* B20-type RhGe, (001) facet, 4.8 Å slab: PBEsol mean nearest-neighbor separation 2.462 Å, separation of the film's two opposite outermost atomic planes 3.049 Å, smallest interatomic separation 2.459 Å
* MoAlB MAB phase, (001) facet, 6.2 Å slab: PBEsol mean nearest-neighbor separation 2.152 Å, separation of the film's two opposite outermost atomic planes 4.856 Å, smallest interatomic separation 1.757 Å
* ordered Sn0.5Si0.5O2 (space group Cmmm), (010) facet, 13.0 Å slab: PBE mean nearest-neighbor separation 1.863 Å, separation of the film's two opposite outermost atomic planes 12.23 Å, smallest interatomic separation 1.758 Å
* Ge3C (space group P63mc), (10-10) surface, 9.3 Å film: PBEsol mean nearest-neighbor separation 2.106 Å, separation of the film's two opposite outermost atomic planes 8.007 Å, smallest interatomic separation 1.857 Å
* Y2ScInN4 (space group I-4m2), (100) facet, 12.0 Å slab: PBE mean nearest-neighbor separation 2.293 Å, separation of the film's two opposite outermost atomic planes 9.671 Å, smallest interatomic separation 2.195 Å
* cubic AlN (space group F-43m), (110) facet, 9.3 Å slab: PBE mean nearest-neighbor separation 1.861 Å, separation of the film's two opposite outermost atomic planes 7.786 Å, smallest interatomic separation 1.800 Å
* La3Y (space group P63/mmc), (0001) surface, 12.0 Å film: PBE mean nearest-neighbor separation 3.567 Å, separation of the film's two opposite outermost atomic planes 8.900 Å, smallest interatomic separation 3.564 Å
* InBP2 (space group R3m), (11-20) facet, 3.6 Å slab: LDA mean nearest-neighbor separation 2.020 Å, separation of the film's two opposite outermost atomic planes 2.663 Å, smallest interatomic separation 1.849 Å
* Li3YBi2 (space group P-3m1), (10-10) facet, 8.1 Å slab: PBE mean nearest-neighbor separation 2.874 Å, separation of the film's two opposite outermost atomic planes 7.240 Å, smallest interatomic separation 2.769 Å
* RhIrO4 (space group Cmmm), (010) facet, 9.7 Å slab: PBE mean nearest-neighbor separation 1.969 Å, separation of the film's two opposite outermost atomic planes 8.912 Å, smallest interatomic separation 1.951 Å
* CrTaO4 (space group Cmmm), (100) surface, 6.5 Å film: PBEsol mean nearest-neighbor separation 1.881 Å, separation of the film's two opposite outermost atomic planes 5.910 Å, smallest interatomic separation 1.812 Å
* beta-CuCl, (11-20) facet, 7.7 Å slab: PBE mean nearest-neighbor separation 2.277 Å, separation of the film's two opposite outermost atomic planes 6.022 Å, smallest interatomic separation 2.245 Å
* B4 ZnO, (10-10) facet, 8.4 Å slab: PBEsol mean nearest-neighbor separation 1.898 Å, separation of the film's two opposite outermost atomic planes 6.551 Å, smallest interatomic separation 1.842 Å
* VMnB8 (space group P2/m), (110) surface, 9.8 Å film: PBE (remark: doubtful) mean nearest-neighbor separation 1.777 Å, separation of the film's two opposite outermost atomic planes 8.215 Å, smallest interatomic separation 1.621 Å
* ZnTe, thin (10-10)-oriented layer, about 11 Å thick, with selenium in place of the outermost tellurium: PBEsol mean nearest-neighbor separation 2.499 Å, separation of the outermost nuclei along the surface normal 8.513 Å, nearest-neighbor distance between a substituted site and the rest of the film 2.337 Å
* LiGaS2 (space group I-42d), (110) surface, 10.0 Å film: PBE mean nearest-neighbor separation 2.304 Å, separation of the film's two opposite outermost atomic planes 8.571 Å, smallest interatomic separation 2.167 Å